r²SCAN run on Ta2RuAu [P4/nmm] finished: heat of formation = -0.2 eV/atom